alpha-quartz SiO2 [No. 154], native O interstitial, N↑ − N↓ equivalent to 0 μB at q = 0 and 1 μB at q = -1 by DD-r2SCAN (remark: a lower electronic state was found; one vibration describes it poorly; from an extrapolated curve; such values missed their lab check) → Huang Rhys factor (charge -1, from the geometry of charge 0) 120
monoclinic HfO2, Au interstitial, N↑ − N↓ equivalent to 1 μB at q = 0 and 0 μB at q = -1 by DD-r2SCAN (remark: one charge is never the lowest (negative U); one vibration describes it poorly; such values missed their lab check) → Huang Rhys factor (charge 0, from the geometry of charge -1) 68, effective phonon energy (charge 0, along the 0/-1 configuration coordinate) 21 meV, Huang Rhys factor (charge -1, from the geometry of charge 0) 52, effective phonon energy (charge -1, along the 0/-1 configuration coordinate) 20 meV, emission width at 0 K (electron capture at charge 0) 0.39 eV
β-Si3N4, Se-for-N substitution, N site, CN = 3 (Si), d_avg = 1.73 Å, M = 0 μB (q = +1), 1 μB (q = 0), metastable at q = +1 by DD-r2SCAN (remark: one charge is never the lowest (negative U); one vibration describes it poorly; from an extrapolated curve; such values missed their lab check) → Huang Rhys factor (charge 0, from the geometry of charge +1) 60
monoclinic ZrO2 [No. 14], vacant Zr site, μ_tot(q = -2) = 0 μB, μ_tot(q = -3) = 1 μB, q = -2 in a metastable atomic configuration by HISS (remark: one charge is never the lowest (negative U); a lower electronic state was found; one vibration describes it poorly; such values missed their lab check) → Huang Rhys factor (charge -2, from the geometry of charge -3) 57, effective phonon energy (charge -2, along the -2/-3 configuration coordinate) 55 meV, effective phonon energy (charge -3, along the -2/-3 configuration coordinate) 32 meV
MgO [Fm-3m], P on O's site, net spin 0 μB at charge +3 and 1 μB at charge +2 by r²SCAN (remark: it has rearranged away from the named sites; a lower electronic state was found; one charge is never the lowest (negative U); one vibration describes it poorly; such values missed their lab check) → Huang Rhys factor (charge +3, from the geometry of charge +2) 55, effective phonon energy (charge +3, along the +3/+2 configuration coordinate) 40 meV, Huang Rhys factor (charge +2, from the geometry of charge +3) 89, effective phonon energy (charge +2, along the +3/+2 configuration coordinate) 31 meV
Si2N2O [Cmc21], interstitial H, net spin 0 μB at charge +1 and 1 μB at charge 0 by DD-r2SCAN (remark: a lower electronic state was found; one charge is never the lowest (negative U); one vibration describes it poorly; such values missed their lab check) → Huang Rhys factor (charge +1, from the geometry of charge 0) 16, effective phonon energy (charge +1, along the +1/0 configuration coordinate) 352 meV, effective phonon energy (charge 0, along the +1/0 configuration coordinate) 62 meV
wurtzite AlN, antisite N on the Al sublattice, μ_tot(q = +3) = 1 μB, μ_tot(q = +2) = 0 μB, q = +2 in a metastable atomic configuration by r²SCAN (remark: one charge would lose its carrier to a band; one vibration describes it poorly; from an extrapolated curve; such values missed their lab check) → Huang Rhys factor (charge +3, from the geometry of charge +2) 51
Si-I, complex formed by a substitutional S dopant and a Cl interstitial, N↑ − N↓ equivalent to 0 μB at q = +1 and 1 μB at q = 0 by r²SCAN (remark: it has rearranged away from the named sites; one vibration describes it poorly; from an extrapolated curve; such values missed their lab check) → Huang Rhys factor (charge 0, from the geometry of charge +1) 17
alpha-Al2O3, Ir-for-Al substitution, N↑ − N↓ equivalent to 2 μB at q = -2 and 1 μB at q = -3 by DD-r2SCAN (remark: one charge is never the lowest (negative U); the spin is unsure; one vibration describes it poorly; such values missed their lab check) → Huang Rhys factor (charge -2, from the geometry of charge -3) 100, effective phonon energy (charge -2, along the -2/-3 configuration coordinate) 23 meV, effective phonon energy (charge -3, along the -2/-3 configuration coordinate) 33 meV, emission width at 0 K (hole capture at charge -3) 0.58 eV
HfSiO4 [I41/amd], interstitial H, net spin 1 μB at charge 0 and 0 μB at charge -1 by HSE (remark: one charge is never the lowest (negative U); one vibration describes it poorly; such values missed their lab check) → Huang Rhys factor (charge 0, from the geometry of charge -1) 45, effective phonon energy (charge 0, along the 0/-1 configuration coordinate) 40 meV, Huang Rhys factor (charge -1, from the geometry of charge 0) 49, effective phonon energy (charge -1, along the 0/-1 configuration coordinate) 49 meV, emission width at 0 K (electron capture at charge 0) 0.82 eV, emission width at 0 K (hole capture at charge -1) 0.65 eV
4H-SiC, complex formed by a N-for-C substitution and a H interstitial, C(k) site, total magnetization 0 μ_B (q = +2) and 1 μ_B (q = +1) by HSE (remark: a lower electronic state was found; it has rearranged away from the named sites; one charge is never the lowest (negative U); the pair isn't bound at some charges; one vibration describes it poorly; such values missed their lab check) → Huang Rhys factor (charge +2, from the geometry of charge +1) 17, effective phonon energy (charge +2, along the +2/+1 configuration coordinate) 155 meV, effective phonon energy (charge +1, along the +2/+1 configuration coordinate) 83 meV
indium gallium zinc oxide (InGaZnO4) [No. 10], complex formed by a N-for-O substitution and a vacant O site, ordered cation sublattice, sites O(2 Ga + 2 Zn, d̄ = 2.03 Å) and O(3 In + 1 Zn, d̄ = 2.12 Å), M = 0 μB at q = +3 and 1 μB at q = +2 by HSE (remark: one charge is never the lowest (negative U); a lower electronic state was found; the pair isn't bound at some charges; an unsure charge correction; one vibration describes it poorly; such values missed their lab check) → Huang Rhys factor (charge +3, from the geometry of charge +2) 69, effective phonon energy (charge +3, along the +3/+2 configuration coordinate) 28 meV, effective phonon energy (charge +2, along the +3/+2 configuration coordinate) 36 meV